First-principles data

Crystal	Symmetry	Functional	Electronic density of states near the Fermi level (within about 0.4 eV) [states/eV per atom]
NiIrSr2	R3m	r²SCAN	1.137